First-principles data

Calculations on MnNb(PO4)2 (space group P2_1/m, no. 11) with r²SCAN+U yield a CBM effective mass of 11.00 m_e.

Calculations on Tl6IBr5 (space group C2/m, no. 12) with r²SCAN+rVV10 yield a CBM effective mass of 0.33 m_e.

Calculations on Ra2PbHfO6 (space group Fm-3m, no. 225) with r2SCAN meta-GGA yield a CBM effective mass of 0.36 m_e.

Calculations on Rb2PrPuO6 (space group Fm-3m, no. 225) with r2SCAN meta-GGA yield a CBM effective mass of 11.00 m_e.

With r2SCAN meta-GGA, we obtain for LiAg2PuO4 (space group P2/m, no. 10) a CBM effective mass of 8.00 m_e.

With r²SCAN+rVV10, we obtain for C19H13NO (space group P-1, no. 2) a CBM effective mass of 27.00 m_e.

With r²SCAN+rVV10, we obtain for Tl2HfBr4Cl2 (space group C2/m, no. 12) a CBM effective mass of 1.50 m_e.

With r2SCAN meta-GGA, we obtain for Cu2ZnO3 (space group Pmmn, no. 59) a CBM effective mass of 3.80 m_e.

Calculations on Tl2Sn2S5 (space group C2/c, no. 15) with r²SCAN+rVV10 yield a CBM effective mass of 0.85 m_e.

Calculations on C20H14N2O8 (space group P-1) with r²SCAN+rVV10 yield a CBM effective mass of 11.00 m_e.

With r²SCAN+U+rVV10, we obtain for Na2CaMnCl6 (space group R3, no. 146) a CBM effective mass of 18.00 m_e.

Calculations on BaMnF5 (space group C2/c, no. 15) with r²SCAN+U yield a CBM effective mass of 15.00 m_e.

Calculations on C4H6AuClN2 (space group P-1, no. 2) with r²SCAN+rVV10 yield a CBM effective mass of 5.50 m_e.

With r²SCAN+rVV10, we obtain for C8H20Br4N2Pb (space group P2_1/c, no. 14) a CBM effective mass of 0.51 m_e.

Calculations on K2PaBr6 (space group P2_1/c, no. 14) with r²SCAN+rVV10 yield a CBM effective mass of 25.00 m_e.

With r2SCAN meta-GGA, we obtain for Gd2Hf2O5S2 (space group I4/mmm) a CBM effective mass of 1.10 m_e.

With r2SCAN meta-GGA, we obtain for cubic GdAlO3 a CBM effective mass of 47.00 m_e.

Calculations on ordered Cs0.25K0.5Li0.25H (space group Cmcm, no. 63) with r2SCAN meta-GGA yield a CBM effective mass of 0.66 m_e.

With r2SCAN meta-GGA, we obtain for Ba2TmAg5S6 (space group C2/m) a CBM effective mass of 0.54 m_e.

With r²SCAN+rVV10, we obtain for TlPbAsF6 (space group P3) a CBM effective mass of 0.86 m_e.

With r2SCAN meta-GGA, we obtain for ordered Ge0.5Si0.5 (space group P-3m1, no. 164) a CBM effective mass of 0.23 m_e.

Calculations on C9H6BrClS (space group P2_1/c, no. 14) with r²SCAN+rVV10 yield a CBM effective mass of 14.00 m_e.

With r2SCAN meta-GGA, we obtain for KLi2VO4 (space group I-42m, no. 121) a CBM effective mass of 5.20 m_e.

Calculations on LiAgSn2Br6 (space group R3, no. 146) with r²SCAN+rVV10 yield a CBM effective mass of 1.10 m_e.

Calculations on CsAlP2Se4S3 (space group C2, no. 5) with r²SCAN+rVV10 yield a CBM effective mass of 1.60 m_e.

Calculations on K3GaS3 (space group C2/m) with r²SCAN+rVV10 yield a CBM effective mass of 0.37 m_e.

With r²SCAN+rVV10, we obtain for AgSe3I (space group Pmna) a CBM effective mass of 0.62 m_e.

With r²SCAN+rVV10, we obtain for BaGeSiS4 (space group P2_1/m, no. 11) a CBM effective mass of 0.95 m_e.

Calculations on Dy2NpN4 (space group Pbam, no. 55) with r2SCAN meta-GGA yield a CBM effective mass of 1.30 m_e.

Calculations on double perovskite NaLaMgTeO6 with r2SCAN meta-GGA yield a CBM effective mass of 0.55 m_e.

With r2SCAN meta-GGA, we obtain for RbBaZnF6 (space group Imma, no. 74) a CBM effective mass of 30.00 m_e.

With r2SCAN meta-GGA, we obtain for CoAl2S4 (space group Fd-3m, no. 227) a CBM effective mass of 1.50 m_e.